LaCo2BGe (I4mm, #107) was studied in MS2 (remark: doubtful: it includes the strain energy of another functional's geometry), where its formation enthalpy equals -0.44 eV atom⁻¹.
Within rVV10, F (fluorine) (R-3m, #166) (6 GPa) is found to have a calculated VBM–CBM gap of 1.26 eV.